First-principles data

| Formula | Symmetry | Case | Theory | Remark | Result | observed |
|---|---|---|---|---|---|---|
| plutonium trichloride (PuCl3) | P63/mmc, No. 194 | - | DFT-PBEsol | without LO-TO splitting | highest Γ-point phonon frequency 274 1/cm | - |
| SrZnGa2 | Cmcm, No. 63 | - | vdW-DF-C09 | doubtful: it includes the strain energy of another functional's geometry | enthalpy of formation -0.41 eV per atom | - |
| In3Al2AsSb4 | Imm2 | - | SevenNet-0 (machine-learned potential) | - | Debye temperature from elastic constants 180.2 K | - |
| 1T-VTe2 | P-3m1 | -1.5% biaxial strain in the (0001) plane | MS0 | - | electronic DOS in a window of about ±0.2 eV centered on the Fermi energy 0.456 states/eV per atom; mean Fermi speed 3.216 10⁵ m/s; spin polarization ratio near the Fermi energy 61.10 %; highest spin moment of any atom 1.510 Bohr magnetons | - |
| Mn2Fe3Co5 | P4/mmm, No. 123 | - | DFT-PBEsol | - | bulk modulus B0 209 GPa | - |
| Ca2SnSiP4 | I-4, No. 82 | - | WC | - | hole conductivity effective mass (directional harmonic mean) 0.435 mₑ | - |
| Pt2Ag | Cmmm, No. 65 | - | RPA@r2SCAN | - | enthalpy of formation 0.06 eV per atom | - |
| cubic perovskite cesium lead chloride | - | - | MACE-MPA-0 (machine-learned potential) | - | polycrystalline longitudinal sound velocity 2.979 km s⁻¹; polycrystalline shear wave velocity 1.591 km s⁻¹; Debye temperature from elastic constants 157.3 K | longitudinal speed of sound = 2.594 km/s (cubic perovskite, single crystal, 323 K, isotropic Hill average from single-crystal elastic constants, ultrasonic pulse), transverse speed of sound = 1.166 km/s (cubic perovskite, 323 K, isotropic Hill average from single-crystal constants, pulse ultrasonic elastic constants), Debye temperature = 119 K (cubic perovskite, single crystal, 323 K, from elastic constants, isotropic Hill average from single-crystal elastic constants, ultrasonic pulse) |
| Pb5Sn2Te7 | Immm, No. 71 | - | PET-MAD-S 1.6 (machine-learned potential) | - | atomic volume 34.4 Å³ per atom | - |
| scandium(III) telluride (Sc2Te3) | Fddd, No. 70 | +0.5% biaxial strain in the (100) plane | hybrid DFT (HSE06) | - | calculated min. direct gap 0.722 eV; energy relative to the unstrained structure 0.345 meV/atom; direction-averaged in-plane stress σip (positive for tension) 0.397 GPa | - |
| ZrMoSi | Pnma, No. 62 | -0.75% biaxial strain in the (001) plane | DFT-PBEsol | - | electronic DOS in a window of about ±0.4 eV centered on the Fermi energy 0.472 states/eV per atom; energy relative to the unstrained structure 2.365 meV/atom; direction-averaged in-plane stress σip (positive for tension) -2.939 GPa | - |
| zirconium molybdate (ZrMo2O8) | C2/m, No. 12 | -1.6% uniaxial strain along [001] | rev-vdW-DF2 | - | calculated band-gap energy 2.90 eV | - |